1. rhombohedral Al8LaCa3 (R3m, no. 160): DFT (PBEsol) mean density of states in a window of roughly ±0.4 eV centred on EF 0.529 states/eV per atom
2. ScLuS2Br2, neutral lutetium-site vacancy in a sheet, cell size N_atoms = 36: r2SCAN meta-GGA thickness between the outermost atoms 6.034 Å, average displacement of first-nearest-neighbor atoms away from the defect site -0.070 Å, greatest distance moved by any host atom 0.229 Å
3. infinite-layer CuSrO2, titanium-on-copper substitution, 1 out of 8: HSE06 hybrid DFT mean density of states in a window of roughly ±0.4 eV centred on EF 0.094 states/eV per atom, DOS spin polarization near EF 39.55 %, total spin magnetic moment of the cell 0.340 μ_B, maximum atom-resolved spin moment 0.620 μ_B
4. tetragonal UCs2I4Br2 (I4/mmm, no. 139): HSE06 hybrid DFT calculated band-gap energy 2.73 eV
5. GaAl6Sb7 (R3m), neutral Sb vacancy (site 2 of 7), 42-atom cell: r2SCAN meta-GGA (remark: doubtful) average displacement of first-nearest-neighbor atoms away from the defect site -0.345 Å, greatest distance moved by any host atom 0.631 Å
6. tetragonal SnRhIrLaP (P4/nmm, no. 129): vdW-DF2 mean density of states in a window of roughly ±0.2 eV centred on EF 0.411 states/eV per atom
7. tetragonal Al2CuAgS4 (I-42m, no. 121), (100) face, 13.3 Å thick film: HSE06 hybrid DFT (remark: doubtful: it includes the strain energy of another functional's geometry) surface formation energy 1.16 J/m2
8. trigonal In2NP (P3m1, no. 156), neutral phosphorus-site vacancy (site 1 of 2), 32-site supercell, all Δμ = 0 relative to the elemental phases: HSE06 hybrid DFT (remark: doubtful: it includes the strain energy of another functional's geometry) formation energy E_f 1.23 eV
9. altaite (lead telluride): MS2 calculated band-gap energy 0.72 eV [expt.: band gap 0.3 eV (approximate)]
10. cubic Mn2VAs (Fm-3m, no. 225): r2SCAN meta-GGA B0 259 GPa
11. trigonal Bi2SbSe3 (P-3m1, no. 164), arsenic-on-bismuth substitution (site 2 of 2), 1 out of 12: DFT-LDA (remark: doubtful: it includes the strain energy of another functional's geometry) substitutional energy 0.72 eV
12. monoclinic PdEuKO3 (C2/m, no. 12), (100) face, 6.3 Å thick film: r2SCAN meta-GGA electron affinity χ 3.04 eV